First-principles data

W(100) with one W atom 3.1 Å below the surface replaced by O (off-site relaxation of O) was studied in rev-vdW-DF2, where its h_O above the clean-surface top atomic plane equals -3.14 Å, its O displacement from the ideal lattice site equals 1.26 Å, its r(O–nearest W) equals 2.07 Å, its q$_{Bader}$(O) equals -1.17 e and its maximum relaxation distance of any host atom equals 0.61 Å.
The reaction C (second layer) + Si (top layer) → C (top layer) + Si (second layer) (direct exchange between the top two layers; the two bonded atoms swap places directly, with no adatom or vacancy to help) on clean Si(001)-(2×1) under −3.0% biaxial strain (2.22 nm² surface cell) was studied in RPBE//r²SCAN+rVV10 (remark: not checked against measurements; a bare dimer is flat rather than buckled in some state), where its energy change of the reaction equals -0.01 eV and its reaction energy into the product at the optimal site identified equals -0.19 eV.
A Ga atom (with a share of the trapped electrons; neighbours O at 1.92, 1.97, 2.00 and 2.10 Å; nearest metal Ga at 2.43 Å; 5.37 Å from the defect) at interstitial H (charge -1; as a hydroxyl; nearest metals Ga at 2.4 Å, Ga at 2.4 Å, Ga at 2.5 Å, Ga at 2.8 Å and Ga at 3.2 Å) in Ga$_{2}$O$_{3}$ in the amorphous state was studied in HSE06 ΔSCF on r²SCAN geometries (remark: not checked against measurements; a learned potential made the glass; metals trap two of the electrons, and in HSE06 such forms are almost never as stable as charge +1; includes a lasting rearrangement of the glass; without the cell's charged background, about 0.2 eV higher per unit of positive charge), where its gallium 2p core-level binding energy minus its mean value in the film without defects equals -0.85 eV.
Within ωB97M-V//ωB97X-D3(BJ), the gas-phase dissociative electron attachment e⁻ + Ga(OiPr) → Ga + OiPr⁻ (remark: not checked against measurements) is found to have a thermodynamic threshold energy at 0 K of 2.37 eV.
Within r²SCAN-D4//ωB97X-D3(BJ), the gas-phase dissociative ionization e⁻ + RhFCl → RhCl + F⁺ + 2 e⁻ (remark: not checked against measurements) is found to have a thermodynamic threshold energy at 0 K of 21.75 eV.
One N2 molecule in Si$_{28}$B$_{6}$P$_{4}$O$_{75}$ glass (a borophosphosilicate with Si, B and P in the atomic proportions 14:3:2) (lowest-energy site in one cell, centered 3.05 Å from the nearest atom of the pristine glass, shortest contact N–O 2.91 Å) was studied in r²SCAN on r²SCAN+rVV10 geometries (remark: not checked against measurements; the glass is a bond-switching model), where its insertion energy (from the gas phase, negative when bound) equals 0.00 eV.
a single Rh adatom at a B-type step on Rh(111) with W in every other edge site was studied in r²SCAN+rVV10 (remark: this method missed its lab check on barriers; the slab's magnetism may be an artefact; the added element's arrangement is assumed), where its terrace hopping barrier, upper terrace equals 0.267 eV, its edge-diffusion activation barrier at the lower step edge (hop mechanism) equals 1.071 eV, its descent saddle-point energy for the hop mechanism, relative to the upper-edge adsorption site equals 0.297 eV, its additional step-edge barrier for hopping down, taken as descent saddle energy minus terrace saddle energy equals -0.576 eV, its E$_{a}$ for step descent by exchange (initial state at the upper step edge) equals 0.511 eV and its ESB for descent by exchange (descent transition state relative to terrace transition state) equals -0.362 eV.
a neutral Cr atom interacting with a neutral I atom in vacuum (state: lowest found, energy reference: free atoms) was studied in scalar-relativistic CCSD(T) (remark: not checked against measurements), where its interaction energy at a separation of 0.45 Å equals 2785.1 eV, its interaction energy at a separation of 0.5 Å equals 2033.0 eV, its interaction energy at a separation of 0.6 Å equals 1102.6 eV, its interaction energy at a separation of 0.7 Å equals 646.9 eV, its interaction energy at a separation of 0.8 Å equals 407.3 eV and its interaction energy at a separation of 0.9 Å equals 266.4 eV.
vacancy-compensated La-doped Pca2₁ Hf$_{0.5}$Zr$_{0.5}$O$_{2}$, La on 6.25% of cation sites and vacancies on 1.56% of O sites (stress-free, one Hf$_{15}$Zr$_{15}$La$_{2}$O$_{63}$ SQS, monodomain, 1 = long axis, 3 = polarization direction with fluorite as the nonpolar reference) was studied in PBEsol (remark: not checked against measurements), where its C$_{44}$ equals 81 GPa, its C$_{55}$ equals 76 GPa and its C$_{66}$ equals 108 GPa.
A Ga atom (neighbours O at 1.92, 1.93, 2.01, 2.15 and 2.33 Å; H at 1.67 Å; nearest metal Ga at 2.83 Å; 1.67 Å from the defect) at an O vacancy holding one H (charge +1; as H on metal; the missing O was bonded to 1 In, 1 Ga and 2 Zn; nearest metals Ga at 1.9 Å, In at 2.2 Å, Zn at 2.3 Å, Zn at 2.5 Å and Zn at 3.6 Å) in amorphous InGaZnO$_{4}$ generated with a cooling rate of 270 K/ps was studied in r²SCAN ΔSCF (remark: not checked against measurements; a learned potential made the glass; includes a lasting rearrangement of the glass; without the cell's charged background, about 0.2 eV higher per unit of positive charge), where its gallium 2p core-level binding energy minus its mean value in the film without defects equals -0.16 eV.
a single Mo adatom on two layers of pseudomorphic Re on Ru(0001) was studied in RPBE (remark: the same calculation in r2SCAN+rVV10 missed its lab check on metal adatoms; the added element's arrangement is assumed), where its atomic adsorption energy with respect to the isolated atom (negative means binding) equals -4.423 eV.
the reaction CH2OH* → CHOH* + H* on Al-terminated θ-CuAl2(001) was studied in r²SCAN+rVV10//rev-vdW-DF2 (remark: not checked against measurements), where its energy of reaction with all species adsorbed separately equals -0.06 eV.